{"formula": "HfS2 (P-3m1) with 4.17% of the Hf sites occupied by Ta (6.2×10²⁰ cm⁻³)", "case": "bulk layered crystal, periodic array of neutral dopants, at the undoped r2SCAN+rVV10 lattice, site symmetry -3m, no spin-orbit coupling", "xc": "r2SCAN on r2SCAN+rVV10 geometries", "remark": "not checked against measurements; another form is close in energy, and other methods may prefer it; its carriers are neither clearly free nor bound", "computed ⟨E⟩ − Ev of the majority-spin impurity band in the bandgap [eV]": 1.21, "computed lower edge of the spin-up (majority) impurity band in the bandgap relative to EV [eV]": 1.08, "computed top of the spin-up (majority) in-gap impurity band, referenced to the valence band top [eV]": 1.26, "in-gap impurity band filling (majority spin) [%]": 89, "percentage tantalum character of the dopant-induced in-gap band in the majority spin channel [%]": 44, "combined contribution of the sites adjacent to the Ta dopant to the spin-majority defect band in the gap [%]": 12}